{"formula": "BaCa3S4", "sg": "Cmmm", "case": "+1.5% shear strain between [001] and [100]", "xc": "HSE06+BSE", "RI at 589 nm (incl. excitons)": 2.422}
{"formula": "Sr2CP2BrI", "sg": "Cm", "xc": "GW (G₀W₀@r2SCAN)", "calculated smallest direct gap [eV]": 3.155}